Computed values

DFT (r2SCAN) predicts that Y6ZnSi2S14 [P3] has a conduction-band density-of-states effective mass of 1.3 m_e, an effective DOS Nc (T = 300 K) of 3.6e+19 cm^-3, an energy separation to the next conduction band of 0.42 eV, an effective mass of holes of 4.3 m_e, a hole density-of-states effective mass of 7.9 m_e and an effective density of states in the valence band at 300 K of 5.5e+20 cm^-3.